r²SCAN predicts that interstitial O near the interface of amorphous Al2O3 on amorphous In3GaZn2O8 (2.9 Å into the amorphous Al2O3 from interface 2, bonded to 2 Al + 1 In at charge +2, bonded to 2 Al + 1 Zn at charge -2) (remark: one site in one model; shallow levels aren't counted; includes a wider rearrangement of the stack; the defect moves or rebonds away from this site; its depth differs with its charge) has a stable charge with the Fermi level at the VBM of amorphous In3GaZn2O8 of 0.00 e and a stable charge with the Fermi level at the CBM of amorphous In3GaZn2O8 of -2 e.
TASK predicts that In on Hf's site near the interface of amorphous HfO2 on amorphous In3GaZn2O8 (0.0 Å into the amorphous In3GaZn2O8 from interface 1, at a site bonded to 6 O) (remark: one site in one model; shallow levels aren't counted) has a stable charge with the Fermi level at the VBM of amorphous In3GaZn2O8 of 1 e and a stable charge with the Fermi level at the CBM of amorphous In3GaZn2O8 of -1 e.